First-principles data

amorphous Si3N4 with 4.3×10¹⁴ cm⁻² NH2 and 4.3×10¹⁴ cm⁻² NH, reaction C11H19O2* + H2 → Hthd + H* at a full inhibitor layer of 2,2,6,6-tetramethyl-3,5-heptanedione (enol) (bound by Hthd + NH2* → C11H19O2* + NH3; 1.7 per nm²), 1.16 nm² surface unit cell, gas-phase pressure of 10 Pa by transition-state theory on optB88-vdW//r²SCAN+rVV10 (remark: r2SCAN+rVV10 missed its lab check on layers' densities and losses; crowded by its periodic images; its edge-sharing tetrahedra may be unusually reactive; one patch of a glass that a learned potential made; the slab has a lower form) -> log10 of the net rate per site in s⁻¹ at 150 °C, for this reaction in the absence of competing ones -22.0, log10 of the net rate per site in s⁻¹ at 250 °C, for this reaction in the absence of competing ones -17.4, log10 of the net rate per site in s⁻¹ at 350 °C, for this reaction in the absence of competing ones -14.3, log10 of the net rate per site in s⁻¹ at 450 °C, for this reaction in the absence of competing ones -12.0
amorphous SiO2 with 4.1 OH per nm², reaction O-[C3H9Si]* + Hf(OtBu)4 → O-Hf(OtBu)3* + [C3H9Si]OtBu (Hf(OtBu)4 = tetrakis(tert-butoxo)hafnium) at a full inhibitor layer of (dimethylamino)trimethylsilane (bound by SiMe3(NMe2) + H* → SiC3H9* + C2H7N; 2.8 per nm²), less one molecule per cell,, 1.45 nm² cell, gas at 10 Pa by transition-state theory on rev-vdW-DF2//r²SCAN+rVV10 (remark: not checked against measurements; one patch of a glass that a learned potential made; the slab has a lower form; with estimated vibrations) -> log10 of the net rate per site in s⁻¹ at 150 °C, for this reaction in the absence of competing ones -35.3, log10 of the net rate per site in s⁻¹ at 250 °C, for this reaction in the absence of competing ones -29.8, log10 of the net rate per site in s⁻¹ at 350 °C, for this reaction in the absence of competing ones -26.0
bare Ru(0001), reaction [C5H8N]* + Ru(EtCp)2 → EtCp* + [C5H8N]Ru(EtCp)* (Ru(EtCp)2 = bis(ethylcyclopentadienyl)ruthenium) at a full inhibitor layer of pentanenitrile (bound by BuCN → C5H8N* + ½ H2; 2.5 per nm²), 1.57 nm² cell, gas at 10 Pa by transition-state theory on r²SCAN+rVV10 (remark: not checked against measurements; from a constrained structure, not a true saddle; the final products' energy is unknown; with estimated vibrations) -> log10 of the net rate per site in s⁻¹ at 150 °C, for this reaction in the absence of competing ones -40.4, log10 of the net rate per site in s⁻¹ at 250 °C, for this reaction in the absence of competing ones -33.0, log10 of the net rate per site in s⁻¹ at 350 °C, for this reaction in the absence of competing ones -27.9